DFT results

MgBaPCl (P4/nmm); MACE-MPA-0 (machine-learned potential); elastic constant C11: 52.87 GPa; elastic constant C12: 63.56 GPa; elastic constant C13: 25.07 GPa; elastic constant C33: 82.20 GPa; elastic constant C44: 9.34 GPa
GaNbO4 (P-4m2); MACE-MPA-0+D3(BJ) (machine-learned potential); elastic constant C11: 341.8 GPa; elastic constant C12: 248.5 GPa; elastic constant C13: 83.21 GPa; elastic constant C33: 245.1 GPa; elastic constant C44: -67.17 GPa
Pt2NiRu (P4/mmm); PET-OMat-S (machine-learned potential); elastic constant C11: 182.0 GPa; elastic constant C12: 313.4 GPa; elastic constant C13: 165.0 GPa; elastic constant C33: 449.8 GPa; elastic constant C44: 109.4 GPa
PbCdSeTe (P3m1); PET-OMAD-S (machine-learned potential); elastic constant C11: 39.62 GPa; elastic constant C12: 30.96 GPa; elastic constant C13: 33.71 GPa; elastic constant C33: 39.89 GPa; elastic constant C44: 0.06 GPa
Li4Ag3KS4 (P-43m); MACE-MPA-0 (machine-learned potential) (remark: doubtful: the cell is unstable against strain in DFT); elastic constant C11: 62.80 GPa; elastic constant C12: 30.59 GPa; elastic constant C44: -8.52 GPa
delafossite AlAuO2 (R-3m); MACE-MPA-0 (machine-learned potential); elastic constant C11: 316.1 GPa; elastic constant C12: 113.1 GPa; elastic constant C13: 67.19 GPa; elastic constant C33: 234.3 GPa; elastic constant C44: -72.43 GPa
CdNi2O4 (Fd-3m); MACE-MPA-0 (machine-learned potential); elastic constant C11: 174.3 GPa; elastic constant C12: 174.1 GPa; elastic constant C44: 82.64 GPa
Al4YInN6 (P3m1); PET-MAD-S 1.6 (machine-learned potential); elastic constant C11: 288.9 GPa; elastic constant C12: 105.7 GPa; elastic constant C13: 106.3 GPa; elastic constant C33: 330.6 GPa; elastic constant C44: -16.56 GPa